Simulation summary

Q: What does r2SCAN give for the ordered Mg$_{0.6}$Zn$_{0.4}$O (001) surface (space group Immm, no. 71) (t$_{film}$ = 7.5 Å)?
A: The ionisation energy is 4.22 eV.

Q: What does PBEsol give for the neutral $\mathrm{P_{i}}$ defect in Al$_2$NP (space group P3m1, no. 156) (-2% biaxial epitaxial strain on (0001) (ordered-phase indexing), 36-atom simulation cell)?
A: The largest host-atom relaxation distance is 1.685 angstrom.

Task: estimate the HSEsol result for the YAlO$_3$ (11$\bar{2}$0) surface (space group R$\bar{3}$c, no. 167) (t$_{film}$ = 10.6 Å).
Answer: electron affinity χ 2.15 eV

Q: What does PET-OMAD-S (machine-learned potential) give for the $\mathrm{C_{P}}$ defect in ordered Al$_{0.25}$Ga$_{0.75}$P (space group P$\bar{4}$2m, no. 111) (biaxial ε$_∥$ = +2.4% on (001), doping level 1/16)?
A: The ΔE$_{sub}$ is 2.60 eV.

Q: What does rev-vdW-DF2 give for the neutral $\mathrm{Bi_{i}}$ defect in GeBiSb$_3$Te$_7$ (space group P3m1, no. 156) (36 atoms per supercell, pure elements as reference) (remark: doubtful)?
A: The energy of formation is 2.37 eV.

Task: estimate the PBEsol+D3(BJ) result for the neutral $\mathrm{Ga_{As}}$ defect in ordered GaSb$_{0.25}$As$_{0.75}$ (space group P$\bar{4}$3m, no. 215) (32 atoms per supercell, pure elements as reference) (remark: doubtful: it includes the strain energy of another functional's geometry).
Answer: energy of formation 1.66 eV

Task: estimate the PBE result for the $\mathrm{S_{O}}$ defect in Y$_2$BiO$_2$ (space group I4/mmm, no. 139) (S doping level: 10%).
Answer: unit-cell edge length a 3.953 angstrom, lattice parameter c 13.68 angstrom, average nearest-neighbor distance at the 4-coordinate dopant site 2.514 angstrom and relative change in volume per atom 4.144 %

Task: estimate the LDA result for the $\mathrm{S_{N}}$ defect (site 1 of 3) in Zr$_6$CN$_3$ (space group R3, no. 146) (1 of 9 replaced).
Answer: N(E) within ~0.4 eV of E$_F$ 0.524 states/eV per atom

Q: What does r2SCAN+rVV10 give for the Co$_2$NiSi$_6$ (100) surface (space group I4/mmm, no. 139) (t$_{film}$ = 5.6 Å)?
A: The N(E) within ~0.2 eV of E$_F$ is 0.401 states/eV per atom.

Q: What does PBE give for the $\mathrm{O_{N}}$ defect (site 4 of 4) in ordered Al$_{0.25}$Ga$_{0.75}$N (space group P3m1, no. 156) (1 of 16 replaced) (remark: doubtful: it includes the strain energy of another functional's geometry)?
A: The ΔE$_{sub}$ is -0.69 eV.

Task: estimate the AM05 result for TlTiAsSe$_5$ (space group P$\bar{1}$, no. 2).
Answer: V/N 29.3 Å3/atom

Task: estimate the PBEsol result for the $\mathrm{Ge_{P}}$ defect (4-fold site) in beta-WP$_2$ (1 of 24 replaced).
Answer: N(E) within ~0.4 eV of E$_F$ 0.207 states/eV per atom

Q: What does PBE+D3(BJ) give for the $\mathrm{Cl_{Te}}$ defect (next to 3 In and 3 Sb) in a sheet of InSbTe$_3$ (1 of 12 replaced)?
A: The calculated occupied-unoccupied gap is 0.000 eV.

Q: What does PBEsol give for the Ga$_5$PAs$_2$Sb$_2$ (11$\bar{2}$0) surface (space group R3m, no. 160) (t$_{film}$ = 8.2 Å)?
A: The ionisation energy is 4.83 eV.

Q: What does HSE06 give for a freestanding sheet of ordered ZrS$_{1.5}$Se$_{0.5}$?
A: The electron affinity χ is 5.07 eV.

Task: estimate the MACE-MPA-0 (machine-learned potential) result for a neutral Ga-on-Nb antisite in Nb2GaC MAX phase (space group P63/mmc) (32-atom cell, from the pure elements).
Answer: energy of formation 2.74 eV

Task: estimate the MACE-MPA-0 (machine-learned potential) result for the $\mathrm{Se_{Sb}}$ defect (site 4 of 6) in InGaAlSb$_3$ (space group Pmm2, no. 25) (1 of 12 replaced).
Answer: ΔE$_{sub}$ -0.45 eV

Task: estimate the PBE result for the AgCu$_2$Sn (100) surface (space group Pmmn, no. 59) (t$_{film}$ = 8.8 Å) (remark: doubtful: it includes the strain energy of another functional's geometry).
Answer: γ$_{surf}$ 0.61 J/m^2

Task: estimate the LDA result for the MnZnTe$_2$ (10$\bar{1}$0) surface (space group P$\bar{3}$m1, no. 164) (t$_{film}$ = 7.1 Å) (remark: doubtful: it includes the strain energy of another functional's geometry).
Answer: γ$_{surf}$ 0.50 J/m^2

Q: What does PBE give for a freestanding sheet of ZrSSe (space group P$\bar{3}$m1, no. 164) (thickness of 2 layers)?
A: The electron affinity χ is 5.74 eV.

Task: estimate the PBE result for Cs2Pd3Se4 (space group Fmmm).
Answer: V/N 31.1 Å3/atom

Q: What does MS2 give for the bcc Fe (110) surface (space group Im$\bar{3}$m, no. 229) (t$_{film}$ = 10.0 Å) (remark: doubtful: it includes the strain energy of another functional's geometry)?
A: The γ$_{surf}$ is 2.91 J/m^2.
Measurements on Fe (bcc, Im-3m) find a mean surface energy of 2.1 J/m².

Q: What does PBEsol give for the neutral $\mathrm{V_{Si}}$ defect in ordered Ge$_{1.5}$Si$_{1.5}$N$_4$ (space group R$\bar{3}$m, no. 166) (28 atoms per supercell, pure elements as reference)?
A: The energy of formation is 9.76 eV.

Task: estimate the PET-OMAD-S (machine-learned potential) result for Bi$_3$Sb (space group Cm, no. 8).
Answer: isotropic shear modulus μ (Hill approximation) 17.47 GPa and Hill Young's modulus E$_H$ 45.22 GPa